Formula, Space group, Method, Result
NpLiRb₂Cl₆, "C2/m, no. 12", r2SCAN+U, volume 29.1 Å³/atom
Al₄La₅Br₄, "I4/mcm, no. 140", r2SCAN+rVV10, plasma frequency 1.69 eV; rms Fermi velocity 2.42 ×10⁵ m/s; resistivity times mean free path 48.3 ×10⁻¹⁶ Ω m²; lowest plasma frequency 1.45 eV; highest plasma frequency 1.80 eV; resistivity times mean free path along best axis 46.4 ×10⁻¹⁶ Ω m²
AgAuSe, C2/m, r2SCAN, elastic constant (C11) 46.7 GPa; elastic constant (C12) 18.8 GPa; elastic constant (C13) 20.5 GPa; elastic constant (C22) 39.0 GPa; elastic constant (C23) 37.7 GPa; elastic constant (C33) 76.5 GPa
Ga₂Co₃Ta, "P3̄m1, no. 164", r2SCAN, net moment 0.34 μB/atom
Al₂Zr₂Mg, "P4/mbm, no. 127", r2SCAN, states at the Fermi level per eV per atom of its element (Zr 4d) 0.51; states at the Fermi level per eV per atom of its element (Al 3p) 0.092
Ti₂ZrAs, "Cmcm, no. 63", r2SCAN, interband ε2 (3 eV) 16; interband ε2 (5 eV) 9.0
PdMgLi₂O₄, "P2/m, no. 10", r2SCAN, r2SCAN gap without the coupling 1.14 eV
AgCuCa₃, "P2₁/m, no. 11", r2SCAN, reflectance (450 nm) 60 %; reflectance (550 nm) 72 %; reflectance (633 nm) 75 %; reflectance (650 nm) 75 %
TlNpBr4, C2/c, r2SCAN+rVV10, "sizes of spin moments (with spin-orbit coupling, Np) 3.62 μB; net spin moment (with spin-orbit coupling) 3.88 μB per formula unit"
Al₉HfY₂, "P4/mmm, no. 123", r2SCAN, shear modulus 70.8 GPa; Young's modulus 169 GPa; Poisson ratio 0.19; density 4.54 g/cm³; hydrostatic bulk modulus 90.8 GPa; universal anisotropy index 0.00
WDyO₄Br, "P1̄, no. 2", r2SCAN, "electrons per atom (filled shells, Dy 5d) 1.2; band centre from the valence band top (filled shells, Dy 5d) -3.91 eV; electrons per atom (filled shells, W 5d) 3.1; band centre from the valence band top (filled shells, W 5d) -5.26 eV; electrons per atom (filled shells, O 2p) 4.8; band centre from the valence band top (filled shells, O 2p) -3.75 eV"
NaTl2TiCl6, P-1, HSE06, calculated band gap 2.63 eV